Formula, Symmetry, System, Theory, Remark, Result
"Mo(110), with half a layer of O in threefold hollows (2×1)", -, "butanethiol adsorbed, 1.12 nm² cell", optB88-vdW//r²SCAN+rVV10, not checked against measurements, "adsorption energy for molecular (undissociated) adsorption, negative if favorable -1.40 eV"
5-layer stack of MoS2 in AbA CaC AcA BaB AbA stacking, -, "site order: bottom to top, uppercase = anion", HSE06 on r²SCAN+rVV10 geometries, not checked against measurements, theoretical bandgap 1.5 eV
reaction Ru(EtCp)(dmpd)* → Ru(EtCp)* + dmpd* on Ru(0001) precovered with 7.5 O per nm², -, "1.59 nm² cell, dmpd: 2,4-dimethylpentadienyl", harmonic transition-state theory on RPBE//rev-vdW-DF2, "the path may rise further; only an estimate, as no saddle converged; may be too fast, as any rise to the separated fragments isn't counted", "log₁₀ of the reaction probability per gas-surface collision at 300 °C, without blocking by the layer -26.6"
clean Cu(111), -, "Si atom (in Cl5Si2; bonded to 2 Cl and Si, and to 3 Cu of the surface) of reacted Si2Cl6 (split into Cl5Si2 (on Cu) and Cl (on Cu)), surface coverage 1.14 nm⁻²", RPBE ΔSCF on r²SCAN+rVV10 geometries, not checked against measurements; other products may be lower, "Si 2p3/2 core-electron binding energy shift (ΔCEBE) from Si attached to 3 Cl and another Si in an isolated Si2Cl6 molecule, with the adsorbate-free slab's work function added -3.39 eV"
unpassivated silicon (100) in the p(2×2) tilted-dimer structure, -, "O atom (bonded to C; one of 2 alike) of intact adsorbed CoCp(CO)2, surface coverage 0.85 nm⁻²", r²SCAN on r²SCAN+rVV10 geometries, "partly dissociated, with a bond stretched by over 18%", ground-state Bader charge of O -1.16 e
aqueous In-N scission with HCl as the etching species (In(OH)2(H2O)-NH2 cluster for InN), -, "1 M pre-complexed etchant, +3 explicit H2O, new metal-ligand bond forms first", ωB97M-V/C-PCM//B3LYP-D4, this method missed its lab check; includes the metal's uptake of water; the metal may hold too few waters, "ΔG of the reactant complex vs. separated reactants (25 °C) -59.9 kJ/mol; first transition-state free energy referenced to the reactants at infinite separation (indium–chlorine bond formation, 25 °C) -63.9 kJ/mol; ΔG(separated reactants → intermediate) at 25 °C, with the bond still intact and a new ligand other than water on the metal -91.9 kJ/mol; ΔG(isolated reactants → transition state 2) for cleavage of the In–N bond at 25 °C -42.7 kJ/mol; Gibbs free energy change from the separated reactants to the product complex at 25 °C -68.9 kJ/mol"
gas-phase dissociation ZrCpCl2⁻ → ZrCpCl⁻ + Cl, -, -, ωB97M-V//ωB97X-D3(BJ), not checked against measurements; a ground state's spin is unsure, ΔE_diss(0 K) 5.42 eV
gaseous TiCpCl3, -, name: trichloro(cyclopentadienyl)titanium, ωB97X-D3(BJ), -, Hirshfeld charge of the titanium atom 0.35 e; Hirshfeld fragment charge of Cp 0.17 e; Hirshfeld atomic charge of each Cl -0.17 e
gas-phase dissociative electron attachment e⁻ + PCl2(OEt) → PCl(OEt)⁻ + Cl, -, -, B2GP-PLYP-D3(BJ)//ωB97X-D3(BJ), not checked against measurements, thermodynamic threshold energy at 0 K 2.49 eV
zinc-blende InSb, -, In-site Hf, HSE06 + a hydrogenic model with r²SCAN's band mass, "an unsure finite-size correction; spin-orbit coupling matters here, and is left out; less sure for a partly filled d or f shell; this method missed its lab check", transition level ε(+1/0) measured from the VBM 0.36 eV; transition level ε(+1/0) measured down from the CBM 0.00 eV
one added water molecule (whole or as two hydroxyls) in amorphous In-Zn oxide (In:Zn = 1:5), -, "at a site beside a void where it rests at charge 0 as two hydroxyls, with O bonded to Zn at 1.97 Å, Zn at 2.07 Å, Zn at 2.10 Å, and O bonded to Zn at 1.94 Å, Zn at 2.01 Å, In at 2.21 Å", HSE06, "a learned potential made the glass; not checked against measurements, and a related check on crystals missed; one site in one model", energy of the dissociated state (two OH groups) relative to the molecular state -1.00 eV
reaction NbCp(CO)2* → Nb(CO)2* + (Cp)* on Si-terminated NbSi2(10-12), -, -, rev-vdW-DF2, this method missed its lab check; a much lower path may exist; DFT didn't follow the whole path, activation energy (Ea) relative to the adsorbed reactant state 2.24 eV
BaTiO3 perovskite, -, "film orientation: (001), biaxial strain: 0%, space group: R3m, axes: pseudocubic with a ≤ b, single domain, fixed strain, 0 K", r²SCAN+rVV10 with PBEsol's Born charges and ε∞, "this method missed its lab check; the cell is polar, so this may be a frozen ferroelectric's response; r2SCAN+rVV10 missed a lab check of how strain shifts anatase's soft mode", electric-field-induced polarisation at 1 MV/cm along the softer of the two film-normal directions 5.39 μC cm⁻²; dielectric energy storage density under 1 MV/cm perpendicular to the film for the softer field sign 2.96 J/cm³
In2O3 with an amorphous structure, -, "O atom (bonded to 4 In; 3.20 Å from the defect) at an O vacancy (charge 0; the missing O was bonded to 3 In; nearest metals In at 1.5 Å, In at 2.0 Å, In at 2.3 Å, In at 3.4 Å and In at 3.6 Å)", r2SCAN, such values missed their lab check; a learned potential made the glass; it may ionize in a larger cell, oxygen-17 quadrupolar coupling C_Q 1.42 MHz; quadrupolar asymmetry parameter ηQ 0.61
β-YAl3, R-3m, r2SCAN structure, PBEsol + Boltzmann transport with a constant relaxation time, the same calculation in r2SCAN missed its lab check on Hall coefficients for a constant mean free path; the mean Hall coefficient's sign depends on the scattering that is assumed, "ordinary low-field Hall coefficient RH for B ∥ a at 295 K (negative for electrons) -0.516 ×10⁻¹⁰ m³/C; normal Hall coefficient at 295 K in a weak magnetic field parallel to c (negative for n-type conduction) -7.84 ×10⁻¹⁰ m³/C; ordinary RH at 295 K (low-field limit, directional average, negative if electron-like) -2.96 ×10⁻¹⁰ m³/C"
underdense amorphous InGaZnO4 of density 5.24 g/cm³, -, "Ga atom (bonded to 4 O; 3.60 Å from the defect) at interstitial H (charge +1; as a hydroxyl; nearest metals Ga at 2.4 Å, Zn at 2.7 Å, Zn at 2.9 Å, Zn at 2.9 Å and Ga at 3.1 Å)", r2SCAN, "such values missed their lab check; a learned potential made the glass; the sign means little, as η is near 1", NQCC C_Q for Ga-71 -10.1 MHz; quadrupolar asymmetry parameter ηQ 0.98